Relaxed structures from a DFT study of interstitial O near the interface of amorphous HfO2 on amorphous InGaZn4O7

They can include metastable forms and reference structures, such as a clean host or a free molecule. Learned potentials proposed many of the starting structures, and made any amorphous part.

A periodic cell (Ga11Hf40In11O158Zn44, charge +1, net moment 1 μB), relaxed in r2SCAN:
264
Lattice="11 0 0 0 11 0 0 0 26.5684" pbc="T T T"
O 4.383 8.601 0.175
O 10.952 7.107 0.524
O 2.95 6.47 0.69
O 9.729 9.485 0.843
In 1.466 2.487 0.851
O 6.764 8.962 0.943
Zn 7.347 7.106 1.108
Zn 0.171 10.766 1.059
O 6.184 5.543 1.305
Zn 5.901 1.793 1.447
O 1.27 4.454 1.479
Zn 2.868 8.349 1.501
O 1.872 9.948 1.498
O 5.171 10.979 1.533
In 8.001 10.504 1.568
O 10.859 1.554 2.025
Zn 4.443 6.005 1.991
Zn 3.329 0.05 2.173
Zn 10.177 7.914 2.163
O 7.807 1.441 2.274
O 2.626 1.849 2.485
Zn 5.546 9.137 2.541
O 5.397 3.249 2.586
O 8.906 4.12 2.671
Zn 6.932 4.365 2.693
Ga 9.302 2.354 2.768
O 8.435 7.25 2.774
O 4.256 7.787 2.905
Zn 1.474 5.168 3.221
O 3.452 5.411 3.621
O 0.122 6.513 3.641
O 7.065 9.967 3.584
Zn 0.984 1.833 3.725
In 3.735 3.207 3.747
O 10.262 9.176 3.9
O 4.002 10.569 4.022
In 9.056 5.705 4.116
Zn 5.8 0.236 4.391
O 1.718 3.521 4.446
Zn 8.22 8.681 4.436
O 9.956 1.875 4.51
O 7.101 4.878 4.621
Ga 3.62 7.033 4.627
O 2.196 8.351 4.581
Zn 10.142 10.937 4.718
Ga 0.405 7.96 4.764
O 5.036 2.055 5.037
O 1.275 0.296 5.105
Ga 2.743 10.028 5.179
Zn 6.373 3.361 5.47
O 8.287 7.199 5.665
O 5.054 7.375 5.735
Zn 1.058 4.684 5.921
O 10.061 4.962 5.86
Zn 9.567 3.068 6.1
Zn 6.54 6.14 6.088
O 8.912 10.402 6.119
O 2.39 6.096 6.266
O 6.019 10.845 6.395
O 0.096 7.943 6.575
Ga 1.185 1.346 6.657
O 7.774 2.423 6.735
Zn 5.379 8.985 6.747
Zn 4.676 1.302 6.773
Ga 7.7 0.508 6.941
O 0.459 2.991 6.931
O 5.356 4.498 6.874
O 3.3 9.493 6.898
In 9.479 6.573 7.319
O 2.857 1.135 7.417
Zn 10.202 9.566 7.378
Zn 3.72 5.299 7.477
Zn 2.001 7.667 7.547
O 0.128 0.284 7.738
O 7.64 5.527 7.957
In 6.586 3.652 8.411
O 6.364 8.357 8.364
O 5.238 2.014 8.511
Ga 2.665 10.46 8.479
Zn 0.652 3.889 8.72
O 10.706 5.586 8.735
O 7.724 0.275 8.757
O 3.51 6.905 8.846
O 9.415 8.393 8.776
O 2.614 4.157 8.876
O 1.486 9.069 8.867
Zn 3.322 2.367 9.209
Zn 4.641 8.368 9.446
Ga 0.248 0.926 9.472
Zn 5.761 0.533 9.609
In 6.732 6.467 9.575
O 4.205 10.256 9.608
O 10.704 2.605 9.829
In 7.733 9.348 9.824
O 2.054 0.77 9.853
O 5.347 4.909 10.025
In 10.957 8.942 10.321
Zn 8.257 1.359 10.407
O 7.357 3.132 10.398
In 3.298 5.518 10.439
O 10.132 10.87 10.431
Ga 10.278 5.924 10.462
O 8.422 6.142 10.864
O 6.057 7.982 10.866
O 4.047 2.144 11.053
O 0.524 7.112 11.125
O 6.897 10.963 11.095
Zn 5.567 3.369 11.372
In 3.349 0.006 11.529
Zn 8.399 4.285 11.616
O 8.941 8.886 11.557
O 10.395 4.564 11.722
Zn 10.757 2.644 11.791
O 1.586 9.807 11.947
O 2.268 4.629 12.06
O 3.691 6.904 12.131
O 9.054 1.617 12.225
Zn 2.048 7.962 12.204
Zn 9.425 10.649 12.306
Zn 2.698 2.688 12.404
Zn 8.278 7.365 12.528
Ga 5.175 7.941 12.551
O 4.713 9.728 12.616
Zn 6.385 10.766 12.949
O 0.98 1.853 13.033
Zn 0.601 5.471 13.023
O 5.15 4.077 13.16
O 3.675 0.953 13.448
O 6.535 7.06 13.471
O 6.43 1.647 13.648
O 8.165 4.111 13.551
Zn 3.488 5.147 13.593
Zn 1.048 10.845 13.629
Ga 8.167 2.257 13.764
O 1.329 7.177 13.842
O 9.512 6.632 13.871
O 10.164 9.991 13.993
Zn 6.475 5.096 14.058
Zn 10.629 8.132 14.296
O 2.964 3.249 14.367
O 7.135 9.636 14.393
O 0.019 4.308 14.593
Zn 4.112 10.307 14.584
Hf 4.765 2.284 14.659
O 4.514 8.233 14.806
O 2.235 9.764 14.861
O 9.181 1.387 14.982
Hf 1.128 2.705 15.055
Hf 9.306 5.185 15.285
O 3.122 5.839 15.407
Hf 2.59 7.788 15.386
O 0.977 0.703 15.497
Hf 6.54 7.868 15.549
Hf 8.7 10.387 15.482
O 7.343 5.923 15.672
O 4.638 0.738 16.018
O 5.223 3.838 16.006
O 0.476 8.341 16.144
O 8.252 3.675 16.162
O 8.635 8.393 16.156
O 7.317 0.651 16.388
O 10.906 2.226 16.651
O 2.138 3.385 16.801
Hf 1.363 10.254 16.896
O 5.351 6.569 16.994
O 5.942 9.132 17.023
Hf 8.781 1.946 17.104
Hf 3.555 4.803 17.111
O 9.902 5.905 17.125
O 2.865 8.809 17.196
O 9.692 10.868 17.296
Hf 6.698 4.663 17.388
Hf 10.117 7.854 17.543
Hf 5.788 0.153 17.621
O 1.938 0.708 18.084
Hf 4.496 7.955 18.174
O 10.235 3.66 18.255
Hf 1.124 2.431 18.427
O 7.376 2.942 18.352
O 3.007 6.327 18.365
O 4.982 4.306 18.517
O 0.281 9.391 18.564
O 7.667 5.916 18.783
O 7.527 0.363 18.898
O 10.001 2.349 18.901
O 8.726 8.563 18.878
O 4.694 9.92 18.91
O 5.095 1.538 19.161
O 2.382 3.884 19.254
O 0.233 6.865 19.303
Hf 9.471 5.244 19.408
Hf 9.282 10.493 19.488
O 5.589 7.468 19.836
Hf 4.24 3.265 20.105
Hf 1.845 5.697 20.157
Hf 7.261 2.022 20.312
Hf 7.609 7.697 20.323
Hf 1.058 8.812 20.351
O 0.83 2.001 20.494
O 2.397 10.331 20.5
Hf 4.37 10.981 20.525
O 8.62 3.76 20.555
O 9.044 1.121 20.744
O 10.996 4.691 20.748
O 2.686 7.591 20.726
O 8.963 6.46 21.049
O 10.858 10.343 20.987
O 5.927 3.428 21.111
O 3.419 1.674 21.21
O 3.615 5.068 21.21
O 8.375 9.496 21.153
O 6.202 0.487 21.344
Hf 10.155 2.71 21.446
Hf 4.68 7.364 21.689
Hf 1.644 0.713 21.837
O 4.65 9.465 21.889
O 10.99 7.992 22.026
O 6.68 8.058 22.179
O 1.413 5.915 22.353
O 5.829 5.894 22.6
Hf 10.221 5.876 22.587
O 7.762 2.426 22.673
Hf 9.875 9.825 22.788
Hf 6.472 10.101 22.775
O 10.873 1.179 22.868
O 1.786 3.27 22.966
Hf 6.592 4.045 22.994
O 1.683 9.736 22.973
O 10.312 3.885 23.15
Hf 3 4.697 23.175
O 3.593 7.225 23.383
Hf 1.577 7.731 23.416
O 8.3 5.442 23.521
O 8.266 10.818 23.511
O 4.662 3.49 23.646
O 8.883 8.192 23.711
O 2.358 1.004 23.798
Hf 7.107 7.084 24.08
O 5.712 0.551 24.193
Hf 0.563 2.456 24.456
O 10.992 6.715 24.455
O 6.02 8.86 24.537
Hf 7.786 1.468 24.626
O 10.786 9.665 24.671
Hf 4.061 1.894 24.867
Zn 9.158 4.083 24.913
O 2.496 5.638 24.909
O 7.208 3.524 24.991
Hf 1.852 10.425 24.999
O 9.575 2.044 25.066
O 5.605 6.088 25.233
O 2.168 8.403 25.252
Hf 3.919 7.145 25.507
O 2.407 2.896 25.601
Hf 9.867 8.103 25.622
O 10.996 4.094 25.707
O 3.671 0.022 25.762
O 8.179 7.067 25.898
O 0.823 0.859 26.047
Hf 5.549 10.16 26.102
O 7.291 0.341 26.28
Zn 5.926 4.384 26.264
O 5.126 2.582 26.381
Hf 1.103 5.622 26.42

A periodic cell (Ga11Hf40In11O158Zn44, charge +1, net moment 1 μB), relaxed in r2SCAN:
264
Lattice="11 0 0 0 11 0 0 0 26.5684" pbc="T T T"
O 4.419 8.604 0.139
O 10.952 7.103 0.574
O 2.964 6.459 0.682
In 1.392 2.543 0.867
O 6.788 8.953 0.927
O 9.717 9.477 0.886
Zn 7.348 7.091 1.108
Zn 0.11 10.799 1.063
O 1.903 9.99 1.206
O 6.173 5.542 1.314
Zn 2.871 8.363 1.434
Zn 5.902 1.786 1.469
O 1.28 4.499 1.511
O 5.186 10.967 1.531
In 7.994 10.487 1.627
Zn 4.422 5.985 1.987
Zn 3.317 0.072 2.083
O 10.814 1.555 2.05
Zn 10.151 7.901 2.189
O 7.771 1.42 2.352
O 2.583 1.842 2.471
Zn 5.53 9.121 2.499
O 5.363 3.256 2.576
O 8.877 4.114 2.682
Zn 6.903 4.365 2.704
Ga 9.264 2.351 2.81
O 8.409 7.244 2.792
O 4.218 7.795 2.867
Zn 1.459 5.184 3.252
O 3.44 5.413 3.63
O 7.025 9.934 3.592
Zn 0.963 1.835 3.728
In 3.701 3.197 3.734
O 0.09 6.504 3.666
O 10.251 9.175 3.903
O 3.945 10.581 3.961
In 9.029 5.698 4.127
Zn 5.751 0.225 4.355
O 9.938 1.874 4.539
O 1.7 3.514 4.459
Zn 8.192 8.677 4.463
O 7.075 4.872 4.628
Ga 3.607 7.05 4.594
O 2.17 8.351 4.552
Zn 10.126 10.935 4.72
Ga 0.385 7.954 4.772
O 5.007 2.047 5.018
O 1.247 0.29 5.091
Ga 2.722 10.031 5.15
Zn 6.337 3.354 5.462
O 8.259 7.188 5.676
O 5.034 7.377 5.706
Zn 1.029 4.679 5.933
O 10.033 4.952 5.869
Zn 9.54 3.066 6.12
Zn 6.51 6.137 6.091
O 8.876 10.381 6.097
O 2.353 6.09 6.274
O 5.99 10.841 6.365
Ga 1.162 1.347 6.639
O 0.072 7.935 6.576
O 7.745 2.415 6.73
Zn 5.357 8.983 6.723
Zn 4.655 1.295 6.754
Ga 7.67 0.498 6.915
O 0.436 2.987 6.943
O 5.332 4.498 6.87
O 3.287 9.494 6.861
In 9.454 6.562 7.322
O 2.835 1.131 7.39
Zn 10.177 9.563 7.356
Zn 3.694 5.295 7.467
Zn 1.971 7.647 7.547
O 0.093 0.287 7.713
O 7.62 5.512 7.965
O 6.342 8.332 8.325
In 6.572 3.643 8.398
Ga 2.659 10.451 8.444
O 5.221 2.009 8.49
O 7.704 0.261 8.732
Zn 0.637 3.873 8.73
O 10.675 5.556 8.73
O 9.389 8.381 8.741
O 3.483 6.884 8.846
O 1.466 9.072 8.834
O 2.597 4.141 8.877
Zn 3.311 2.354 9.187
Ga 0.242 0.913 9.448
Zn 4.624 8.348 9.413
Zn 5.769 0.527 9.577
In 6.724 6.447 9.591
O 4.211 10.25 9.552
O 2.049 0.766 9.823
In 7.692 9.33 9.78
O 10.7 2.584 9.852
O 5.34 4.883 10.022
In 10.926 8.921 10.281
Zn 8.271 1.359 10.403
O 7.36 3.113 10.388
In 3.289 5.484 10.441
O 10.113 10.864 10.395
Ga 10.264 5.893 10.461
O 6.042 7.992 10.831
O 8.415 6.111 10.874
O 4.05 2.12 11.03
O 0.515 7.096 11.076
O 6.91 10.985 11.083
Zn 5.569 3.351 11.353
In 3.37 -0.001 11.479
O 8.916 8.849 11.485
Zn 8.399 4.255 11.622
O 10.405 4.537 11.73
Zn 10.766 2.612 11.812
O 1.624 9.776 11.854
O 2.262 4.588 12.08
O 3.71 6.871 12.096
Zn 2.071 7.929 12.108
Zn 9.329 10.617 12.218
O 9.068 1.604 12.279
Zn 2.732 2.657 12.415
Zn 8.276 7.37 12.536
Ga 5.159 7.961 12.531
O 4.705 9.748 12.55
Zn 6.353 10.803 12.929
Zn 0.544 5.497 13.042
O 0.98 1.768 13.079
O 5.132 4.021 13.154
O 3.717 0.961 13.432
O 6.509 7.037 13.416
O 8.168 4.12 13.546
Zn 1.027 10.79 13.48
Zn 3.475 5.133 13.606
O 6.536 1.63 13.771
O 1.366 7.189 13.752
O 10.201 10 13.84
Ga 8.265 2.291 13.852
O 9.539 6.671 13.87
Zn 6.469 5.09 13.984
O 7.153 9.591 14.248
Zn 10.705 8.145 14.325
O 2.933 3.215 14.382
O 10.944 4.316 14.623
Zn 4.044 10.322 14.603
Hf 4.808 2.275 14.672
O 4.471 8.3 14.712
O 2.076 9.908 14.898
Hf 1.115 2.763 15
O 9.343 1.533 15.145
Hf 9.265 5.277 15.349
Hf 8.719 10.347 15.334
O 3.097 5.822 15.418
Hf 2.576 7.75 15.365
Hf 6.497 7.869 15.505
O 7.26 5.923 15.606
O 4.765 0.719 15.998
O 5.103 3.808 16.015
O 0.644 8.02 16.147
O 8.452 8.368 16.093
O 0.877 1.172 16.181
O 8.172 3.761 16.183
O 7.517 0.488 16.49
O 10.224 10.025 16.581
O 1.849 3.503 16.767
Hf 1.26 10.217 16.839
O 5.329 6.559 16.991
O 5.877 9.111 16.988
O 9.812 6.071 17.109
O 2.895 8.79 17.14
Hf 8.722 2.071 17.187
Hf 3.425 4.739 17.162
Hf 6.593 4.709 17.362
Hf 10.071 8.056 17.46
Hf 5.84 0.078 17.644
O 2.191 0.723 17.898
O 10.222 3.566 17.964
Hf 4.459 7.936 18.178
O 10.123 1.063 18.281
Hf 0.884 2.358 18.309
O 7.227 2.853 18.291
O 2.992 6.293 18.368
O 4.905 4.258 18.52
O 0.341 9.467 18.623
O 7.667 5.817 18.71
O 8.77 8.695 18.918
O 4.723 9.888 18.937
O 7.502 0.278 18.967
O 5.083 1.485 19.206
O 2.336 3.819 19.165
Hf 9.512 5.091 19.201
O 0.34 6.932 19.312
Hf 9.397 10.636 19.572
O 5.617 7.441 19.826
O 1.04 1.312 20.106
Hf 4.155 3.203 20.101
Hf 1.825 5.661 20.136
Hf 7.179 1.967 20.261
Hf 7.641 7.731 20.297
Hf 1.056 8.722 20.345
O 0.404 2.596 20.368
O 8.602 3.643 20.35
O 2.425 10.241 20.537
Hf 4.376 10.95 20.559
O 2.739 7.546 20.683
O 8.973 1.118 20.837
O 10.875 4.836 20.77
O 8.943 6.447 20.93
O 5.886 3.376 21.114
O 10.859 10.243 21.102
O 3.572 4.973 21.176
O 3.394 1.608 21.301
O 8.318 9.513 21.294
O 6.188 0.5 21.41
Hf 9.821 2.763 21.724
Hf 4.679 7.372 21.67
O 4.709 9.44 21.907
Hf 1.675 0.549 21.976
O 10.997 7.959 22.096
O 6.693 7.968 22.177
O 1.439 5.925 22.351
Hf 10.204 5.949 22.491
O 5.705 5.848 22.631
O 7.887 2.536 22.671
Hf 6.58 10.042 22.734
O 10.917 1.244 22.82
Hf 9.841 9.777 22.851
O 1.827 3.276 23.023
Hf 6.539 4.059 22.971
O 1.762 9.719 23.082
Hf 3.025 4.71 23.161
O 10.345 3.997 23.259
O 8.25 5.463 23.402
O 3.603 7.276 23.398
Hf 1.575 7.698 23.491
O 8.297 10.862 23.572
O 4.669 3.471 23.676
O 8.876 8.171 23.748
O 2.313 0.99 23.918
Hf 7.104 7.046 24.091
O 5.766 0.57 24.23
Hf 0.615 2.458 24.482
O 10.989 6.694 24.52
O 6.097 8.874 24.523
Hf 7.769 1.476 24.698
O 10.795 9.641 24.72
Hf 4.067 1.895 24.893
Zn 9.182 4.103 24.931
O 2.491 5.654 24.891
O 9.59 2.051 25.022
O 7.239 3.561 24.981
O 5.616 6.077 25.25
Hf 1.874 10.394 25.18
O 2.142 8.349 25.339
Hf 3.933 7.132 25.503
O 2.445 2.9 25.665
Hf 9.871 8.071 25.658
O 3.726 0.019 25.782
O 0.024 4.049 25.801
O 8.195 6.995 25.907
O 0.794 0.891 26.087
Hf 5.605 10.163 26.074
O 7.339 0.359 26.339
Zn 5.951 4.376 26.273
O 5.186 2.565 26.382
Hf 1.109 5.641 26.418

A periodic cell (Ga11Hf40In11O158Zn44, charge +1, net moment 1 μB), relaxed in r2SCAN:
264
Lattice="11 0 0 0 11 0 0 0 26.5684" pbc="T T T"
O 4.422 8.601 0.14
O 2.98 6.455 0.636
O 10.997 7.13 0.62
In 1.395 2.543 0.893
O 6.789 8.905 0.939
O 9.728 9.475 0.913
Zn 0.101 10.82 1.037
Zn 7.381 7.055 1.123
O 1.913 10.023 1.101
O 6.169 5.537 1.307
Zn 2.861 8.368 1.404
Zn 5.934 1.756 1.47
O 1.255 4.508 1.483
O 5.214 10.945 1.541
In 7.989 10.43 1.674
O 10.805 1.553 2.041
Zn 4.41 5.984 1.969
Zn 3.335 0.063 2.068
Zn 10.162 7.881 2.231
O 7.777 1.387 2.346
O 5.291 3.257 2.449
O 2.576 1.816 2.478
Zn 5.53 9.068 2.518
O 8.839 4.086 2.693
Zn 6.857 4.332 2.708
Ga 9.254 2.332 2.832
O 8.415 7.225 2.798
O 4.172 7.786 2.853
Zn 1.446 5.172 3.237
O 3.436 5.394 3.607
O 7.012 9.897 3.609
Zn 0.956 1.817 3.74
In 3.702 3.189 3.723
O 0.081 6.48 3.685
O 10.243 9.157 3.927
O 3.926 10.569 3.95
In 8.997 5.681 4.14
Zn 5.733 0.198 4.357
O 1.69 3.509 4.435
O 9.938 1.85 4.546
O 2.152 8.344 4.544
O 7.028 4.861 4.611
Ga 3.573 7.019 4.609
Zn 8.198 8.704 4.556
Ga 0.377 7.929 4.794
Zn 10.135 10.914 4.765
O 5.018 2.049 4.987
O 1.239 0.277 5.094
Ga 2.713 10.015 5.153
Zn 6.353 3.339 5.505
O 8.239 7.161 5.692
O 5.025 7.376 5.682
Zn 1.016 4.678 5.916
O 10.012 4.937 5.874
Zn 9.54 3.046 6.142
Zn 6.484 6.126 6.103
O 8.852 10.33 6.103
O 2.36 6.088 6.237
O 5.972 10.829 6.355
Ga 1.157 1.341 6.646
O 0.064 7.911 6.593
Zn 4.653 1.298 6.74
O 7.744 2.388 6.725
Zn 5.334 8.964 6.742
Ga 7.655 0.469 6.93
O 0.447 2.991 6.927
O 5.323 4.489 6.875
O 3.269 9.477 6.865
In 9.435 6.551 7.348
O 2.833 1.114 7.377
Zn 10.187 9.546 7.402
Zn 3.676 5.282 7.468
Zn 1.958 7.648 7.558
O 0.038 0.31 7.691
O 7.603 5.5 7.98
O 6.325 8.323 8.333
In 6.55 3.641 8.43
O 5.209 1.999 8.479
Ga 2.644 10.448 8.453
O 7.673 0.244 8.74
Zn 0.626 3.873 8.727
O 10.681 5.564 8.738
O 3.457 6.893 8.826
O 9.379 8.367 8.766
O 1.41 9.098 8.815
O 2.589 4.136 8.859
Zn 3.299 2.347 9.189
Ga 0.205 0.915 9.438
Zn 4.615 8.344 9.437
Zn 5.729 0.526 9.605
In 6.72 6.445 9.615
O 4.173 10.239 9.574
O 2.014 0.769 9.807
O 10.638 2.589 9.802
In 7.687 9.325 9.807
O 5.321 4.881 10.018
In 10.933 8.934 10.336
Zn 8.245 1.336 10.444
O 7.346 3.101 10.406
In 3.262 5.507 10.431
O 10.073 10.871 10.39
Ga 10.264 5.902 10.472
O 6.023 7.988 10.843
O 8.411 6.108 10.887
O 4.054 2.083 11.018
O 0.515 7.097 11.097
O 6.88 10.97 11.087
Zn 5.554 3.34 11.358
O 8.921 8.849 11.511
In 3.307 10.976 11.509
Zn 8.387 4.252 11.648
O 10.388 4.539 11.727
Zn 10.716 2.616 11.761
O 1.568 9.774 11.908
O 2.249 4.591 12.036
O 3.69 6.878 12.093
Zn 2.039 7.935 12.21
O 9.052 1.576 12.328
Zn 2.708 2.678 12.348
Zn 9.38 10.61 12.26
Zn 8.314 7.361 12.573
Ga 5.147 7.94 12.565
O 4.692 9.73 12.569
O 0.997 1.792 12.913
Zn 6.361 10.774 12.94
Zn 0.463 5.486 13.103
O 5.111 4.002 13.151
O 3.685 0.926 13.438
O 6.532 7.018 13.402
O 8.143 4.084 13.562
Zn 3.439 5.136 13.557
Zn 1.035 10.817 13.669
O 6.515 1.606 13.772
O 1.365 7.118 13.822
Ga 8.25 2.263 13.916
Zn 6.463 5.078 13.95
O 9.55 6.615 13.914
O 10.197 9.946 13.883
O 7.169 9.57 14.254
O 2.903 3.201 14.356
Zn 10.711 8.097 14.404
Hf 4.766 2.24 14.625
O 10.882 4.247 14.622
Zn 4.046 10.248 14.571
O 4.503 8.214 14.726
Hf 1.067 2.654 14.889
O 2.169 9.699 14.877
O 9.352 1.563 15.229
Hf 9.249 5.208 15.41
O 3.117 5.754 15.382
Hf 8.752 10.305 15.369
Hf 2.574 7.716 15.461
Hf 6.522 7.864 15.495
O 0.973 0.832 15.553
O 7.25 5.902 15.586
O 4.711 0.701 16.006
O 5.069 3.759 16.01
O 8.468 8.355 16.112
O 8.062 3.708 16.241
O 0.648 7.981 16.216
O 7.464 0.5 16.413
O 1.76 3.325 16.722
O 10.228 10.015 16.653
Hf 1.297 10.318 16.876
Hf 3.362 4.589 17.024
O 5.387 6.607 17
O 5.868 9.124 16.976
O 9.784 6.058 17.126
O 2.901 8.834 17.217
Hf 8.7 2.012 17.287
Hf 6.545 4.807 17.33
Hf 10.132 8.014 17.542
Hf 5.835 0.078 17.568
O 10.168 3.514 17.947
O 1.959 0.788 18.02
O 2.975 6.233 18.162
Hf 4.463 7.955 18.189
O 10.213 1.082 18.325
Hf 0.899 2.409 18.391
O 4.875 4.254 18.448
O 7.571 3.228 18.607
O 7.595 5.906 18.722
O 0.279 9.603 18.723
O 7.645 0.571 18.816
O 8.716 8.779 18.893
O 4.784 9.914 18.946
O 2.317 3.814 19.122
O 5.193 1.538 19.192
O 0.533 7.197 19.241
Hf 9.157 4.724 19.297
Hf 9.458 10.627 19.572
O 5.654 7.488 19.822
Hf 1.887 5.77 19.919
Hf 4.163 3.248 20.05
Hf 7.674 7.718 20.25
Hf 7.188 2.014 20.343
O 10.992 4.973 20.39
Hf 1.119 8.805 20.36
O 1.026 1.841 20.477
O 2.893 7.621 20.487
Hf 4.446 10.995 20.534
O 10.935 2.605 20.592
O 2.498 10.305 20.567
O 8.985 6.395 20.786
O 8.959 1.098 20.898
O 8.59 3.666 20.949
O 5.865 3.464 21.083
O 3.544 4.99 21.072
O 10.947 10.379 21.132
O 6.281 0.432 21.342
O 3.433 1.643 21.26
O 8.421 9.515 21.313
Hf 4.693 7.51 21.646
Hf 1.775 0.527 22.022
O 4.758 9.521 21.954
O 10.958 7.996 22.104
Hf 10.333 5.806 22.188
O 6.753 7.974 22.156
O 1.449 5.985 22.255
Hf 9.463 2.34 22.405
O 5.593 5.895 22.591
Hf 6.697 10.04 22.744
O 7.468 2.348 22.791
Hf 6.56 4.189 22.906
Hf 9.906 9.854 22.901
O 0.037 1.106 22.987
O 1.989 3.343 23.125
O 10.474 3.989 23.098
Hf 3.159 4.846 23.081
O 1.782 9.707 23.108
O 8.287 5.544 23.298
O 3.537 7.272 23.331
O 8.367 0.034 23.542
Hf 1.494 7.687 23.531
O 4.739 3.544 23.701
O 2.437 0.989 23.922
O 8.788 8.387 23.89
Hf 7.164 7.09 24.116
O 5.797 0.52 24.22
Hf 0.744 2.527 24.476
O 6.055 8.852 24.507
O 9.483 2.214 24.608
O 10.979 6.703 24.593
Hf 7.534 1.586 24.831
Zn 9.267 4.311 24.842
O 2.491 5.68 24.846
O 10.867 9.618 24.766
Hf 4.112 1.926 24.863
O 7.358 3.744 24.96
O 5.634 6.107 25.217
Hf 1.916 10.406 25.217
O 2.185 8.369 25.342
Hf 3.948 7.158 25.455
O 0.061 4.044 25.745
Hf 9.876 8.093 25.707
O 3.772 0.061 25.814
O 2.574 2.879 25.765
O 8.241 6.915 25.916
O 0.767 0.955 26.035
Hf 5.619 10.134 26.088
O 5.571 2.427 26.197
O 7.412 0.258 26.337
Zn 6.058 4.424 26.253
Hf 1.128 5.679 26.401
